RuOs₃Si₄ (100) surface (#229) by DFT-r2SCAN => work function Φ 4.62 eV